Computed values

Q: What does transition-state theory on r2SCAN+rVV10 with RPBE's prefactor give for an isolated Ta adatom on Ni(111) under 1.5% biaxial compressive strain (remark: not checked against measurements; only a scale, as the barrier is under 3 kT)?
A: The rate per path of hopping in the easiest direction (250 °C) is 2.3e+11 s⁻¹ and the rate per path of hopping in the easiest direction (400 °C) is 3.9e+11 s⁻¹.

Task: estimate the transition-state theory on RPBE with r2SCAN+rVV10's prefactor result for isolated Ni_ad on Ag(111) (biaxial tension, ε = 3%) (remark: not checked against measurements; only a scale, as the barrier is under 3 kT).
Answer: rate per path of hopping in the easiest direction (25 °C) 4.2e+11 s⁻¹, rate per path of hopping in the easiest direction (100 °C) 5.8e+11 s⁻¹, rate per path of hopping in the easiest direction (250 °C) 8.4e+11 s⁻¹ and rate per path of hopping in the easiest direction (400 °C) 1e+12 s⁻¹

Q: What does transition-state theory on PBEsol with r2SCAN+rVV10's prefactor give for a single Al adatom on Au(111) under 3% of biaxial tension (remark: not checked against measurements; the adatom is metastable, as it's lower once it enters or rearranges the surface; only a scale, as the barrier is under 3 kT)?
A: The rate per path of hopping in the easiest direction (250 °C) is 3.9e+11 s⁻¹ and the rate per path of hopping in the easiest direction (400 °C) is 7.1e+11 s⁻¹.

Q: What does transition-state theory on PBEsol with r2SCAN+rVV10's prefactor give for a single Ti adatom on monolayer WSe2 under 3% of biaxial tension (remark: the same calculation in r2SCAN+rVV10 missed its lab check on barriers; a closer site of lower spin may have been missed)?
A: The rate per path of hopping in the easiest direction (25 °C) is 35 s⁻¹, the rate per path of hopping in the easiest direction (100 °C) is 7300 s⁻¹, the rate per path of hopping in the easiest direction (250 °C) is 3.2e+06 s⁻¹ and the rate per path of hopping in the easiest direction (400 °C) is 9.2e+07 s⁻¹.

Task: estimate the transition-state theory on PBEsol with r2SCAN+rVV10's prefactor result for an isolated Zn adatom on a 1T-PtSe<sub>2</sub> monolayer (remark: the same calculation in r2SCAN+rVV10 missed its lab check on barriers).
Answer: rate per path of hopping in the easiest direction (25 °C) 2.1e+10 s⁻¹, rate per path of hopping in the easiest direction (100 °C) 6.3e+10 s⁻¹ and rate per path of hopping in the easiest direction (250 °C) 2.2e+11 s⁻¹

Task: estimate the transition-state theory on RPBE with PBEsol's prefactor result for one adsorbed Si atom on an Rh(111) substrate (remark: the same calculation in r2SCAN+rVV10 missed its lab check on barriers).
Answer: rate per path of hopping in the easiest direction (25 °C) 3.9e+07 s⁻¹, rate per path of hopping in the easiest direction (100 °C) 4.2e+08 s⁻¹, rate per path of hopping in the easiest direction (250 °C) 6.2e+09 s⁻¹ and rate per path of hopping in the easiest direction (400 °C) 2.8e+10 s⁻¹

Task: estimate the transition-state theory on PBEsol with r2SCAN+rVV10's prefactor result for one adsorbed In atom on an Al(100) substrate (remark: the same calculation in r2SCAN+rVV10 missed its lab check on barriers).
Answer: rate per path of hopping in the easiest direction (25 °C) 1.3e+07 s⁻¹, rate per path of hopping in the easiest direction (100 °C) 1.4e+08 s⁻¹, rate per path of hopping in the easiest direction (250 °C) 2.2e+09 s⁻¹ and rate per path of hopping in the easiest direction (400 °C) 9.7e+09 s⁻¹

Q: What does transition-state theory on r2SCAN+rVV10 give for one Co adatom on monolayer WS<sub>2</sub> stretched biaxially by 3% (remark: this method missed its lab check on barriers)?
A: The rate per path of hopping in the easiest direction (25 °C) is 0.45 s⁻¹, the rate per path of hopping in the easiest direction (100 °C) is 180 s⁻¹, the rate per path of hopping in the easiest direction (250 °C) is 170000 s⁻¹ and the rate per path of hopping in the easiest direction (400 °C) is 7.7e+06 s⁻¹.

Task: estimate the transition-state theory on PBEsol with r2SCAN+rVV10's prefactor result for one adsorbed Ni atom on an Nb(110) substrate (remark: the same calculation in r2SCAN+rVV10 missed its lab check on barriers).
Answer: rate per path of hopping in the easiest direction (25 °C) 170000 s⁻¹, rate per path of hopping in the easiest direction (100 °C) 4.4e+06 s⁻¹, rate per path of hopping in the easiest direction (250 °C) 1.7e+08 s⁻¹ and rate per path of hopping in the easiest direction (400 °C) 1.3e+09 s⁻¹

Task: estimate the transition-state theory on PBEsol with r2SCAN+rVV10's prefactor result for a single Mg adatom on bare wurtzite ZnO(10-10) (remark: the same calculation in r2SCAN+rVV10 missed its lab check on barriers; the adatom is metastable, as it's lower once it enters or rearranges the surface).
Answer: rate per path of hopping in the easiest direction (25 °C) 6.5e+07 s⁻¹, rate per path of hopping in the easiest direction (100 °C) 6.4e+08 s⁻¹, rate per path of hopping in the easiest direction (250 °C) 8.7e+09 s⁻¹ and rate per path of hopping in the easiest direction (400 °C) 3.7e+10 s⁻¹

Q: What does transition-state theory on PBEsol give for one adsorbed Si atom on an Ru(10-10) substrate (remark: the same calculation in r2SCAN+rVV10 missed its lab check on barriers)?
A: The rate per path of hopping in the easiest direction (25 °C) is 820 s⁻¹, the rate per path of hopping in the easiest direction (100 °C) is 82000 s⁻¹, the rate per path of hopping in the easiest direction (250 °C) is 1.6e+07 s⁻¹ and the rate per path of hopping in the easiest direction (400 °C) is 2.9e+08 s⁻¹.

Task: estimate the transition-state theory on r2SCAN+rVV10 with PBEsol's prefactor result for one adsorbed Sb atom on an Zr(0001) substrate (remark: this method missed its lab check on barriers; the slab's magnetism may be an artefact; only a scale, as the barrier is under 3 kT).
Answer: rate per path of hopping in the easiest direction (100 °C) 1.7e+11 s⁻¹, rate per path of hopping in the easiest direction (250 °C) 3.7e+11 s⁻¹ and rate per path of hopping in the easiest direction (400 °C) 5.7e+11 s⁻¹

Task: estimate the transition-state theory on RPBE with r2SCAN+rVV10's prefactor result for one adsorbed Ni atom on an Re(0001) substrate (remark: the same calculation in r2SCAN+rVV10 missed its lab check on barriers).
Answer: rate per path of hopping in the easiest direction (25 °C) 1.1e+06 s⁻¹, rate per path of hopping in the easiest direction (100 °C) 2.3e+07 s⁻¹, rate per path of hopping in the easiest direction (250 °C) 7.3e+08 s⁻¹ and rate per path of hopping in the easiest direction (400 °C) 5.1e+09 s⁻¹

Task: estimate the transition-state theory on r2SCAN+rVV10 result for Cr/AlN(10-10) (single adatom, bare surface) (remark: this method missed its lab check on barriers; assumes that the spin changes freely along the path; the prefactor is assumed, and may be tenfold off).
Answer: rate per path of hopping in the easiest direction (25 °C) 1.4e+09 s⁻¹, rate per path of hopping in the easiest direction (100 °C) 8e+09 s⁻¹, rate per path of hopping in the easiest direction (250 °C) 6e+10 s⁻¹ and rate per path of hopping in the easiest direction (400 °C) 1.8e+11 s⁻¹

Q: What does transition-state theory on r2SCAN+rVV10 give for an isolated Cu adatom on a 1T-PtS<sub>2</sub> monolayer (remark: this method missed its lab check on barriers; may depend on the cell and k-mesh)?
A: The rate per path of hopping in the easiest direction (25 °C) is 8.3e+07 s⁻¹, the rate per path of hopping in the easiest direction (100 °C) is 6.4e+08 s⁻¹, the rate per path of hopping in the easiest direction (250 °C) is 6.5e+09 s⁻¹ and the rate per path of hopping in the easiest direction (400 °C) is 2.3e+10 s⁻¹.

Task: estimate the transition-state theory on r2SCAN+rVV10 result for a single Ti adatom on Mo(110) under 3% of biaxial compression (remark: not checked against measurements).
Answer: rate per path of hopping in the easiest direction (25 °C) 3.3e+06 s⁻¹, rate per path of hopping in the easiest direction (100 °C) 5.3e+07 s⁻¹, rate per path of hopping in the easiest direction (250 °C) 1.3e+09 s⁻¹ and rate per path of hopping in the easiest direction (400 °C) 7.2e+09 s⁻¹